Calculated properties

r2SCAN run on Ca2RuO4 (Pbca), (001) surface finished: E_ads(H) on an anion = -0.22 eV